According to r²SCAN, K substituting for Sr in SrAu4In in F-43m (12.5% K) has an a-axis lattice constant of 8.005 Å, an average distance from the impurity site to the 16 nearest atoms of 3.342 Å and a relative change in volume per atom of 0.050 %.
At the TASK level, Ba3SiO5 in P-43m, No. 215 shows an energy at which optical absorption first reaches 10 per micrometre of 6.880 eV, a 589 nm reflectivity of 7.016 %, a n(589 nm) of 1.721, an extinction coefficient k at 589 nm of 0.000, a n(193 nm) of 2.036 and an extinction coefficient k at 193 nm of 0.074.
At the HSE06 level, a neutral magnesium-on-silver antisite defect (MgAg) (site 4 of 5) in Mg3Ag12Al in P4/mmm, No. 123 (supercell of 32 atoms) shows a density of states within about 0.4 eV of the Fermi energy of 0.278 states/eV per atom.
At the HSE06 level, a neutral indium-on-silver antisite defect (InAg) in AgIn2 in Fm-3m, No. 225 (24-atom host supercell, In-rich regime) (remark: doubtful: it includes the strain energy of another functional's geometry) shows an E_f of 0.33 eV.
At the LDA level, a neutral tellurium vacancy (VTe) (site 4 of 6) in HfZrPtTe6 in P3m1, No. 156 (36-atom supercell, referenced to the pure elements) (remark: doubtful: it includes the strain energy of another functional's geometry) shows an E_f of 1.90 eV.
According to r²SCAN, MnSnIn4S8 in R3m (remark: not the ground state) has a density of states within about 0.4 eV of the Fermi energy of 0.127 states/eV per atom, a near-E_F spin polarization of 20.40 % and a largest on-site spin moment of 4.279 μB.
According to MS-B86bl, Hf8TeSeS2 in Imm2, No. 44 has a density of states within about 0.4 eV of the Fermi energy of 0.423 states/eV per atom.
At the PBEsol level, Sc10In3Te3 in P-62m shows a density of states within about 0.4 eV of the Fermi energy of 0.848 states/eV per atom.
According to mBJ, an iron-for-tin substitution (FeSn) in Zn2SnSiN4 in I-4, No. 82 (1 of 5 replaced) has a total spin moment per cell of 4 μB and a largest on-site spin moment of 3.403 μB.
According to HSE06, the Sr2CuGe2O7(100) surface in P-421m, No. 113 (4.1-Å-thick slab) has an E_vac − E_CBM of 2.81 eV.
According to PBEsol, LuY2Co9 in R-3m has a calculated bandgap energy of 0.00 eV.
According to LDA, a neutral O interstitial in CaPbSn2O6 in Amm2 (30-atom cell, from the pure elements) (remark: doubtful: it includes the strain energy of another functional's geometry) has an E_f of -0.09 eV.
According to SevenNet-0 (machine-learned potential), TaNb2Mo3 in Pmma has a bulk modulus B of 225 GPa.
At the vdW-DF3-opt2 level, Ta2Ti3Pt3 in Cmmm, No. 65 shows a calculated bandgap energy of 0.00 eV.
According to DD-r2SCANH, Fe substituting for Mn in Cu2MnZrS4 in Fmm2 (1 in 4) (remark: doubtful: the k-mesh, or the interpolation on it, may be too coarse) has a calculated widest DOS gap near the Fermi level E_F of 1.523 eV and a calculated energy of the lowest unoccupied state relative to the highest occupied state of 1.523 eV.
At the r²SCAN level, W substituting for As in TaAs in I41md (5.56% W) shows an a-axis lattice constant of 3.480 Å, a unit-cell edge length c of 11.52 Å, an average distance from the impurity site to the 6 nearest atoms of 2.648 Å and a relative change in volume per atom of 0.471 %.